Calculated properties

HISS gives an In vacancy–H complex near the amorphous Al2O3/bixbyite In2O3(001) interface (at a depth of 3.7 Å from interface 1 in bixbyite In2O3) (remark: one site in one model; the same calculation in HSE06 missed its lab check) a transition level above valence band of bixbyite In2O3 (+2/+1) of 1.16 eV, a transition level above valence band of bixbyite In2O3 (+1/-1) of 1.92 eV and a transition level above valence band of bixbyite In2O3 (+1/-2) of 1.92 eV.